Ge5Si3 (P3m1), -1.2% uniaxial strain along [0001]; PBEsol; mean atomic volume: 22 A^3/atom
Ta3Si3CGe5 (P3m1); LDA; mean atomic volume: 19 A^3/atom